We ran rVV10 on Hf4S9TeZr (P3m1) (+3% uniaxial deformation along [11-20]) and found that its density of states within about 0.4 eV of the Fermi level is 0.219 states/eV per atom, its energy relative to the unstrained cell is 7.040 meV/atom and its uniaxial stress, positive in tension is 3.225 GPa.

We ran SCAN on FeRh2In (P4/mmm) (at 9 GPa) and found that its net moment is 1.14 μB/atom.

When BiRuTa (F-43m) is calculated with PET-OMat-S (machine-learned potential), the longitudinal speed of sound in a polycrystal is 4.167 km/s, the transverse speed of sound in a polycrystal is 1.833 km/s and the elastic Debye temperature is 223.5 K.

We ran r2SCAN+rVV10 on BFSe (R3m) (remark: doubtful) and found that its hole mass (harmonic mean over directions) is 0.324 m_e.

When ZnSn2C3N6 (C2/m) (at 16 GPa) is calculated with HISS+SOC, the calculated band gap is 0.78 eV.

When Au2BaRh (R-3m) is calculated with HSE03+SOC, the density of states within about 0.2 eV of the Fermi level is 0.504 states/eV per atom and the mean Fermi velocity is 5.535 10⁵ m/s.

We ran MACE-MPA-0 (machine-learned potential) on WAs2 (P-6m2) and found that its energy of formation is -0.05 eV/atom.

We ran DFT-r2SCAN on AlPt2 (Cmc2_1) (with the lattice vectors of Ni2Al) and found that its mean distance to the nearest neighbour is 2.376 Å and its mean distance from the Pt site to its first shell of neighbours is 2.527 Å.

When Ge4Se3Te (R3m) is calculated with DFT-PBEsol (remark: doubtful: differences from other cells or methods may come from unequal k-meshes, smearings or other settings), the mean linear thermal expansion coefficient at 300 K is 13.79 10⁻⁶/K and the mean Grüneisen parameter at 300 K is 1.026.

When N2Na2Si (C2/m) is calculated with DFT-r2SCAN, the lowest optical phonon at the zone centre (negative if imaginary) is 114.2 cm⁻¹.

When Bi3Br2IPb6 (C2/m) is calculated with DFT-r2SCAN, the lowest optical phonon at the zone centre (negative if imaginary) is 18.77 cm⁻¹.

When AgBiBr6Na2 (R3) is calculated with DFT-PBEsol, the lowest optical phonon at the zone centre (negative if imaginary) is 40.02 cm⁻¹, the mean electronic relative permittivity is 4.819, the long-wavelength refractive index (mean over directions) is 2.195 and the birefringence (extraordinary less ordinary index) is 0.057.

When Ni3Sc5 (P4/mmm) is calculated with vdW-DF3-opt2, the calculated band gap is 0.00 eV.

When Cs2NaLiSe2 (P-4m2) is calculated with TM, the volume is 30.5 Å³/atom.

We ran DFT-PBEsol on AlAsIn2P3Sb (Pm) and found that its mean distance from In to its 4 nearest neighbours is 2.594 Å and its mean distance from Sb to its 4 nearest neighbours is 2.678 Å.

We ran PBE0 on CaHgSe2 (R-3m) and found that its calculated band gap is 1.98 eV.

When Cu2ScZn (Fm-3m) is calculated with DFT-r2SCAN, the volume is 14.4 Å³/atom.

We ran MACE-MPA-0 (machine-learned potential) on LaGaZn (C2/m) and found that its bulk modulus is 54 GPa.

When VIr3 (Pm-3m) is calculated with DFT (LDA), the energy of formation is -0.49 eV/atom.

When Br5H2In (P1) is calculated with RS-DDH, the calculated band gap is 5.22 eV.

We ran PET-OMat-S (machine-learned potential) on AsAu2Cs3KP (Pm) (biaxial ε∥ = +2%, (001) plane) and found that its volume is 36.9 Å³/atom.

We ran Stillinger-Weber (force field) on Cd6S3Se2Te (P3m1) and found that its volume is 27.1 Å³/atom.

When Ge9PbSi2 (P3m1) is calculated with DFT-PBEsol, the volume is 23.5 Å³/atom.

In experiments on Ga2Se3 (cubic, F-43m), the formation enthalpy is -408.8 kJ/mol (298 K). When Ga2Se3 (gallium(III) selenide) (Cmc2_1) is calculated with HSE06+D3(BJ), the energy of formation is -0.63 eV/atom.

When VZn (P2_1/m) is calculated with DFT (LDA) (remark: doubtful), the mean Fermi velocity is 2.215 10⁵ m/s.

When MoCr7 (I4/mmm) (+2% biaxial strain in the (001) plane, other dimensions held) is calculated with MACE-MPA-0 (machine-learned potential) (remark: without LO-TO splitting), the top optical phonon is 294 cm-1.

We ran DFT (LDA) on HfNiSi3Zr (Amm2) and found that its density of states within about 0.2 eV of the Fermi level is 0.568 states/eV per atom.

When Nb5Se12TaZr2 (P1) is calculated with MACE-MPA-0+D3(BJ) (machine-learned potential), the energy of formation is -0.80 eV/atom.

We ran DFT-r2SCAN on CoGa4Ge4Ni3 (I-42m) (-1.2% uniaxial deformation along [110]) and found that its volume is 14.3 Å³/atom.

When Pt3TeS2Se3 (P3m1) is calculated with r2SCAN+D3(BJ), the lowest optical phonon at the zone centre (negative if imaginary) is 23.47 cm⁻¹.

We ran DFT-HSE06 on Cd3ZnTe4 (Amm2) (+1.5% uniaxial strain along [100]) and found that its volume is 33.9 Å³/atom.

When B2MgRu2 (P4/mbm) is calculated with PBEsol+DMFT, the largest lasting moment of a d shell in the paramagnet is 0.105 μB, the largest instantaneous moment of a d shell is 1.450 μB and the mass enhancement of the quasiparticles is 1.148.